Calculated properties

| formula | symmetry | functional | shear modulus (Hill average) [GPa] | Young's modulus (Hill average) [GPa] | Poisson's ratio (Hill average) | longitudinal speed of sound in a polycrystal [km/s] | transverse speed of sound in a polycrystal [km/s] | elastic Debye temperature [K] |
|---|---|---|---|---|---|---|---|---|
| Sr2ZnO2Br2 | C2/m | MACE-MPA-0 (machine-learned potential) | 18.24 | 47.77 | 0.310 | 3.800 | 1.995 | 235.7 |